Al$_{3}$Pd$_{2}$ [P-3m1, no. 164], C at a vacancy of Pd near Pd on Al's site, replacing a single Al atom at Wyckoff position 2d
functional: r2SCAN meta-GGA
remark: not checked against measurements; a lower pair with a displaced host atom isn't counted
defect formation energy relative to the lowest-energy C site at the Pd-rich limit where a native defect becomes spontaneous: 1.01 eV
defect formation energy relative to the lowest-energy C site at the Al-rich limit where a native defect becomes spontaneous: 2.67 eV
relative formation energy of C (most stable site = 0) at chemical potentials midway between the two limits: 1.79 eV